DFT results

Task: estimate the r2SCAN+rVV10 result for trigonal (H3O)2ThBr6 (space group P321).
Answer: net moment 0.0 μB per atom

Q: What does GGA-PBE give for orthorhombic BaNiF4 (space group Cmc2_1)?
A: The net moment is 0.0 μB per atom.

Task: estimate the r²SCAN result for rhombohedral Zr13Co14Pb7Te6 (space group R3).
Answer: net moment 0.0 μB per atom

Q: What does r2SCAN+U give for La2Mn7O10 (space group I-4m2) (remark: the magnetic order is undecided)?
A: The net moment is 0.3 μB per atom.

Task: estimate the r²SCAN result for CaOsBH (space group P4/nmm).
Answer: net moment 0.0 μB per atom

Q: What does r²SCAN give for GdOs2B2 (space group Fddd)?
A: The net moment is 1.4 μB per atom.

Q: What does r2SCAN0 give for Cs3LuBr6 (space group R-3)?
A: The net moment is 0.0 μB per atom.

Q: What does r²SCAN give for stillwellite-type BaBPO5?
A: The net moment is 0.0 μB per atom.

Task: estimate the r²SCAN result for orthorhombic NaLi2AsS4 (space group Pmn2_1).
Answer: net moment 0.0 μB per atom

Q: What does r²SCAN give for MgNiPtGa4 (space group P4/mmm)?
A: The net moment is 0.0 μB per atom.

Q: What does GGA-PBE give for trigonal Cs6Te2S (space group P-3m1)?
A: The net moment is 0.0 μB per atom.

Q: What does r²SCAN give for Sc2MgC (space group P-3m1)?
A: The net moment is 0.0 μB per atom.

Q: What does HSE give for rhombohedral GaMoO3 (space group R-3)?
A: The net moment is 0.0 μB per atom.

Q: What does r2SCAN+U give for monoclinic NaCo2O4 (space group C2/m)?
A: The net moment is 0.0 μB per atom.

Q: What does r2SCAN+U give for MnO(OH) (space group P21)?
A: The net moment is 1.0 μB per atom.

Q: What does r²SCAN give for orthorhombic AgMn2BS4 (space group Pmn2_1)?
A: The net moment is 0.0 μB per atom.